First-principles data

1. GaP (space group F-43m), interstitial O at the P core of the Lomer edge dislocation, Burgers vector 1/2⟨110⟩, line along ⟨110⟩, glide plane (001), core structure: 5/7 ring, one defect per 15.4 Å of line: HSE06 on r2SCAN geometries (remark: the same calculation in r2SCAN missed its lab check in Si; the crystal between the cell's cores is strongly sheared) segregation energy to the dislocation with E_F at VBM + 0.37 eV, sign chosen so that positive means attraction 1.37 eV, segregation energy to the dislocation with E_F at VBM + 1.59 eV, sign chosen so that positive means attraction 2.07 eV
2. amorphous form of InGaZnO4, Ga atom (bonded to 4 O; 3.21 Å from the defect) at interstitial H (charge -1; as H on metal; nearest metals In at 1.8 Å, In at 1.9 Å, Ga at 3.1 Å, Ga at 3.2 Å and Zn at 3.4 Å): r²SCAN (remark: not checked against measurements; a learned potential made the glass; usually not the lowest form at this charge; includes a lasting rearrangement of the glass; without the cell's charged background, about 0.2 eV higher per unit of positive charge; with the core hole its sign may differ) initial-state contribution to the Ga 1s binding energy shift from the average over Ga atoms in the defect-free film -0.33 eV, initial-state chemical shift of the Ga 1s XPS binding energy from the same atom's defect-free value 0.11 eV
3. gas-phase dissociative electron attachment e⁻ + SbH2(OMe) → SbH(OMe) + H⁻: r2SCAN-D4//ωB97X-D3(BJ) (remark: not checked against measurements) thermodynamic threshold energy at 0 K 1.98 eV
4. Ir(111), with a quarter layer of O in fcc hollows (2×2), Ta atom (in C10H28N5Ta; bonded to 5 N, and to O of the surface) of reacted Ta(NMe2)5 (split into C10H28N5Ta (on Ir and O) and 2 × H (on Ir)), coverage 0.98 per nm²: r2SCAN ΔSCF on r2SCAN+rVV10 geometries (remark: not checked against measurements; other products may be lower; less sure for a transition metal in a compound) core-level Ta 4f7/2 binding-energy shift (relative to Ta bonded to 5 N in gaseous Ta(NMe2)5, after adding the adsorbate-free surface's work function) 0.70 eV, initial-state part of the Ta 4f7/2 shift (relative to Ta bonded to 5 N in gaseous Ta(NMe2)5, after adding the adsorbate-free surface's work function) 2.42 eV, final-state (screening) part of the Ta 4f7/2 shift (relative to Ta bonded to 5 N in gaseous Ta(NMe2)5, after adding the adsorbate-free surface's work function) -1.72 eV
5. heavily doped SiGe (F-43m) with 1.56% substitution of Ge by Ga ([Ga] = 3.7×10²⁰ cm⁻³), long-range-ordered alloy, regularly spaced neutral dopants, constrained to the pristine r2SCAN cell, no SO coupling: TASK on r2SCAN geometries (remark: the same calculation in HSE06 missed its lab check) computed change in the gap between the host-like VBM and CBM on doping -0.040 eV
6. α-quartz SiO2(0001) surface bearing 9.7 geminal silanols per nm², with 9.7 OH per nm² then replaced by F, surface unit cell of 1.44 nm²: rev-vdW-DF2//r2SCAN+rVV10 vacuum level offset between the modified and unmodified surfaces (modified minus unmodified), referenced to the bulk-like region of the slab 0.91 eV
7. pair of neutral As and Hf atoms in vacuum, unrestricted formalism, lowest electronic state obtained: scalar-relativistic r2SCAN ⟨S²⟩ at 0.35 Å 0.76, ⟨S²⟩ at 0.4 Å 0.76, ⟨S²⟩ at 0.45 Å 0.75, ⟨S²⟩ at 0.5 Å 0.75, ⟨S²⟩ at 0.6 Å 0.75, ⟨S²⟩ at 0.7 Å 0.75
8. TiN (100), bare, reaction [C5H4N]* + Mo(NtBu)2(NMe2)2 → NMe2* + [C5H4N]Mo(NtBu)2(NMe2)* (Mo(NtBu)2(NMe2)2 = bis(tert-butylimido)bis(dimethylamido)molybdenum) at a full inhibitor layer of pyridine (bound by pyridine → C5H4N* + ½ H2; 4.5 per nm²), less one molecule per cell,, 1.78 nm² slab cell, gas phase at 10 Pa: transition-state theory on rev-vdW-DF2//r2SCAN+rVV10 (remark: not checked against measurements; from a constrained structure, not a true saddle; with estimated vibrations) log10 k_fwd (k_fwd in s⁻¹, adsorbed reactant) at 250 °C -32.2